Simulation summary

Within PBE+D3, GaInAsSb (space group I-4m2, tetragonal) (remark: doubtful: it includes the strain energy of another functional's geometry) is found to have a relative energy vs. Pmm2 ordering of 4.083 meV/atom.